DFT results

Within rVV10+SOC, a two-dimensional structure of orthorhombic copper germanate (Pmma, No. 51) (1-layer slab) (remark: not the ground state; doubtful: the run may have ended in a false, metastable or unconverged electronic or spin state) is found to have an electron work function of 6.47 eV. Ga substituting for Si (site 1 of 2) in Mo4Co4GeSi3 (C2) (1 in 9) was studied in MACE-MPA-0 (machine-learned potential), where its substitution energy E_sub equals 0.88 eV. Within r2SCAN, SrY₂S₃(112̄0) (P3̄m1, No. 164) (5.9 Å thick) is found to have an E_surf of 1.07 J/m². The point defect Sb_P (site 1 of 4) in Ga₃Al₂NP₄ (Cm, No. 8) (1/12 substitution) was studied in HSE06, where its calculated widest gap in the density of states around EF equals 1.413 eV and its calculated ε(lowest unoccupied) − ε(highest occupied) equals 1.413 eV.